{"formula": "Sc6Ge2SeS3", "sg": "C2/m", "xc": "HSE06", "calculated band gap [eV]": 0.0}
{"formula": "C9H15NO2", "sg": "P1", "xc": "HSE06", "calculated band gap [eV]": 5.2}
{"formula": "C6H10BF4N3O2", "sg": "P2_1", "xc": "HSE06", "calculated band gap [eV]": 6.0}
{"formula": "C4H11N9O8", "sg": "P-1", "xc": "HSE06", "calculated band gap [eV]": 3.2}
{"formula": "La3BeAlS7", "sg": "P6_3", "xc": "HSE06", "calculated band gap [eV]": 3.0}
{"formula": "Heusler Co2FeGe", "xc": "HSE06", "calculated band gap [eV]": 0.0}
{"formula": "AcIF2", "sg": "P-3m1", "xc": "HSE06", "calculated band gap [eV]": 5.4}
{"formula": "BaCuAs2O7", "sg": "P2_1/c", "xc": "HSE06", "calculated band gap [eV]": 4.3}
{"formula": "Cs2Rb4Be2O5", "sg": "C2/m", "xc": "HSE06", "calculated band gap [eV]": 3.8}
{"formula": "NaIr3B2", "sg": "P6/mmm", "xc": "r²SCAN", "calculated band gap [eV]": 0.0}
{"formula": "LiSc(BH4)4", "sg": "Ccc2", "xc": "HSE06", "calculated band gap [eV]": 6.2}
{"formula": "zirconium diselenide", "sg": "P6_3mc", "xc": "HSE06", "calculated band gap [eV]": 1.1, "experiment": "ZrSe2 (1T, P-3m1): band gap 1.1 eV"}
{"formula": "ScNi3Ge2", "sg": "P6_3/mmc", "xc": "r²SCAN", "calculated band gap [eV]": 0.0}
{"formula": "LiCrMo2O8", "sg": "P-1", "xc": "HSE06", "calculated band gap [eV]": 4.0}
{"formula": "Gd2W4O15", "sg": "P-1", "xc": "HSE06", "calculated band gap [eV]": 5.2}
{"formula": "C11H10N2O2", "sg": "P2_1", "xc": "HSE06", "calculated band gap [eV]": 4.4}
{"formula": "Pd14AlSn", "sg": "P4/mmm", "xc": "r²SCAN", "calculated band gap [eV]": 0.0}
{"formula": "RbPb2YCl8", "sg": "P2/m", "xc": "HSE06", "calculated band gap [eV]": 4.4}
{"formula": "CaAlPaO5", "sg": "C2/c", "xc": "HSE06", "calculated band gap [eV]": 5.5}
{"formula": "YNi12B6", "sg": "Cmc2_1", "xc": "r²SCAN", "calculated band gap [eV]": 0.0}
{"formula": "C6H10Cl2N4", "sg": "P2_1/c", "xc": "HSE06", "calculated band gap [eV]": 1.8}
{"formula": "Tl3NdPm2Te6", "sg": "C2/m", "xc": "HSE06", "remark": "4f levels left out", "calculated band gap [eV]": 0.9}
{"formula": "CuCrZrS4", "sg": "Imma", "xc": "r²SCAN", "calculated band gap [eV]": 0.3}
{"formula": "BaPd(NO2)4·H2O", "sg": "P2_1/c", "xc": "HSE06", "calculated band gap [eV]": 3.9}
{"formula": "Ca3Ni3PdO8", "sg": "R-3m", "xc": "r2SCAN+U", "calculated band gap [eV]": 1.7}
{"formula": "CaCo2AsP", "sg": "I4mm", "xc": "HSE06", "calculated band gap [eV]": 0.0}
{"formula": "Rb3Na2PuF9", "sg": "P-3m1", "xc": "HSE06", "calculated band gap [eV]": 3.9}
{"formula": "Ba2GaSb2", "sg": "Ibam", "xc": "r2SCAN+rVV10", "calculated band gap [eV]": 0.0}
{"formula": "NaLi2TlF6", "sg": "R3", "xc": "HSE06", "calculated band gap [eV]": 5.1}
{"formula": "NaScSi2O6 pyroxene", "xc": "HSE06", "calculated band gap [eV]": 7.1}
{"formula": "LuHCl2", "sg": "P6_3/mmc", "xc": "HSE06", "calculated band gap [eV]": 5.4}
{"formula": "C9H13N3O3", "sg": "P-1", "xc": "r2SCAN+rVV10", "calculated band gap [eV]": 2.5}